Within QSGW with the vertex, BaB2F8 (C2/m) is found to have a quasiparticle band gap from QSGW including vertex corrections of 15.05 eV and a vertex-corrected QSGW direct band gap of 15.07 eV.

Within QSGW with the vertex, strontium gold arsenide (Sr2AuAs) (Fm-3m) is found to have a quasiparticle band gap from QSGW including vertex corrections of 1.06 eV and a vertex-corrected QSGW direct band gap of 1.32 eV.